First-principles data

Within r²SCAN, AgCa₂SbS₄ [Fmm2, orthorhombic] is found to have a strongest Raman line of 287 cm-1, a strongest Raman line percent of area of 42, a strongest Raman line efficiency of 22000 ×10⁻⁹ per cm per sr, a total Raman efficiency of 54000 ×10⁻⁹ per cm per sr and a mean electronic permittivity of 8.03.